First-principles data

DFT (PBEsol) predicts that BaGa₂In₂O₇ (R32, #155) has a formation energy of -1.72 eV/atom.